Calculated properties

DFT-HSE06 predicts that tetragonal Pt5Mn (P4/mmm) (remark: not the ground state) has a net magnetic moment μ of 0.50 μB/atom.
DFT (LDA) predicts that orthorhombic PtRhFeV (Pmmm) ([001] axis strained uniaxially by +1%) (remark: doubtful) has a net magnetic moment μ of 0.44 μB/atom.